DFT-r2SCAN run on FeNiAs4 [P2/m] finished: net magnetization = 0.00 μB per atom
DFT-r2SCAN run on Sr3LaAl2Ta2O12 [P-4m2] (remark: the magnetic order is undecided) finished: net magnetization = 0.05 μB per atom
DFT-r2SCAN run on NaCuAl2S4 [Pc] finished: net magnetization = 0.00 μB per atom
DFT-PBEsol run on Ti5Ga2 [Imma] finished: net magnetization = 0.00 μB per atom
DFT-r2SCAN run on In4Hf3O12 [P-1] finished: net magnetization = 0.00 μB per atom
DFT-r2SCAN run on ordered Sn0.1Si0.9 [P2/c] finished: net magnetization = 0.00 μB per atom
r2SCAN+D4 run on 1T-zirconium disulfide [P-3m1] finished: net magnetization = 0.00 μB per atom
DFT-r2SCAN run on Na6WO4(O2)2 [Fd-3m] finished: net magnetization = 0.00 μB per atom
r2SCAN+rVV10 run on PtIn2Te2Se2 [P-3m1] finished: net magnetization = 0.00 μB per atom
DFT-PBEsol run on KHfTa2N4 [P-3m1] finished: net magnetization = 0.00 μB per atom
r2SCAN+rVV10 run on Ta14S29 [P1] (remark: the magnetic order is undecided) finished: net magnetization = 0.02 μB per atom
DFT-r2SCAN run on CuCdGaS3 [I-42d] finished: net magnetization = 0.00 μB per atom